First-principles data

[r2SCAN] monoclinic CoIr (C2/m): Co-site field-gradient asymmetry parameter = 0.21, Ir-site V_zz = -6.52 ×10²¹ V/m², Ir-site field-gradient asymmetry parameter = 0.54